Simulation summary

When the orthorhombic Mg$_{3}$Fe$_{2}$O$_{7}$(110) surface in No. 36 (terminated by O over Mg and O) is calculated with r2SCAN+U, the outward relaxation of surface O atoms relative to the slab center is -0.39 Å.

When the (131) surface of YNiSi3 in Cmmm (ending in NiSi3 over 2 Y) is calculated with DFT (r2SCAN), the outward relaxation of surface Ni atoms relative to the slab center is -0.29 Å.